NbRhCo4 (F-43m); LDA; density of states within about 0.2 eV of the Fermi energy: 1.815 states/eV per atom; spin polarisation of the electronic states near the Fermi level: -53.07 %; largest atomic spin magnetic moment: 1.061 Bohr magnetons
tin mercury zinc telluride SnHg3ZnTe5 (R3m); SOGGA11; calculated minimum vertical band gap: 0.691 eV
lanthanum ruthenium germanide LaRuGe3 (I4mm); PBEsol; ρ_0 × λ (∥ c): 12.51 10⁻¹⁶ Ω m²
yttrium scandium indium nitride YScIn2N4 (P2/m), +2.4% equibiaxial strain in (001), other strain components zero; HSE06; calculated minimum vertical band gap: 2.708 eV
Au2AgSn intermetallic (P4/mmm); PET-OMat-S (machine-learned potential); lowest Γ-point phonon frequency excluding acoustic modes (imaginary reported as negative): 54.39 cm-1
ZnSn intermetallic (Pm-3m); rVV10; density of states within about 0.2 eV of the Fermi energy: 0.459 states/eV per atom; avg. Fermi velocity v_F: 13.38 10⁵ m/s
RhPt3 (P4/mmm); PBEsol (remark: doubtful); avg. Fermi velocity v_F: 3.194 10⁵ m/s
Pd2RhAl3 intermetallic (P-3m1); PET-OMAD-S (machine-learned potential); enthalpy of formation: -0.93 eV/atom
nickel lithium antimonide Ni4LiSb (C2/m); PBEsol; lowest Γ-point phonon frequency excluding acoustic modes (imaginary reported as negative): 137.9 cm-1
Hg2SeTe (I-42d); PET-OMat-S+D3(BJ) (machine-learned potential); enthalpy of formation: -0.12 eV/atom
CsVOBrCl3 (P1), +2% biaxial strain in the (100) plane, other dimensions held; HSE06; calculated E_gap: 2.24 eV
WMnCrAl (F-43m); PBEsol; volume per atom: 12.8 Å^3/atom
cesium indium sulfide CsInS2 (R-3m); r2SCAN; D_calc: 4.777 g/cm^3; nearest-neighbor distance averaged over all atoms: 2.875 Å; a: 3.959 Å; unit-cell edge length c: 23.96 Å; mean distance between the cesium site and the 6 closest atoms: 3.454 Å
thallium tantalum telluride Tl3TaTe4 (I-43m); HSE06; lowest Γ-point phonon frequency excluding acoustic modes (imaginary reported as negative): 27.73 cm-1
indium silicide InSi5 (P4/mmm); PET-OMAD-S (machine-learned potential); volume per atom: 16.5 Å^3/atom
magnesium gallium selenide (MgGa2Se4) (P-42m); r2SCAN; enthalpy of formation: -0.92 eV/atom